At the r²SCAN+U fit to orders level, cubic strontium nickel oxide (SrNiO₂) in Fd-3m (transition: Curie) shows a mean-field Curie temperature from energy mapping of 51 K, a Weiss constant from a fit to ordered spin states of 51 K, a magnon bandwidth from energy mapping of 19 meV and a spin-wave stiffness constant from a fit to the energies of magnetic configurations of 18 meV Å². At the r²SCAN+U fit to orders level, rhombohedral thallium cobalt iron oxide (Tl₂CoFeO₆) in R3 (transition: Curie) shows a mean-field Curie temperature from energy mapping of 178 K, a Weiss constant from a fit to ordered spin states of 178 K, a magnon bandwidth from energy mapping of 37 meV and a spin-wave stiffness constant from a fit to the energies of magnetic configurations of 99 meV Å². At the r²SCAN+rVV10 fit to orders, mean field level, cubic chromium sulfide bromide in F-43m (transition: Curie) shows a mean-field Curie temperature from energy mapping of 215 K. According to r²SCAN+U fit to orders, bixbyite-type chromium(III) oxide (transition: Curie) has a mean-field Curie temperature from energy mapping of 81 K, a Weiss constant from a fit to ordered spin states of 80 K, a magnon bandwidth from energy mapping of 22 meV and a spin-wave stiffness constant from a fit to the energies of magnetic configurations of 19 meV Å². As measured, Cr2O3 (Al2O3 type, R-3c) has a Curie-Weiss temperature of -485 K.